Simulation summary

[DFT-PBE] Cd₂HfSiO₆ [#8] (remark: doubtful: the cell and its end members may not have kept one structure): energy of mixing ΔE_mix (reference states: CdHfO₃ and CdSiO₃, both in space group Cm) = 47.85 meV per atom